[r2SCAN] Ca3Rh2Sb3 in Cmcm: unscreened free-carrier plasma energy ħω_p = 3.03 eV, minimum Drude plasma frequency over polarization directions = 2.33 eV, lowest plasmon energy = 14.27 eV, solar absorptance of an opaque sample = 54 %, visible light transmittance of a 10 nm film = 37 %, hyperbolic bandwidth = 0.00 eV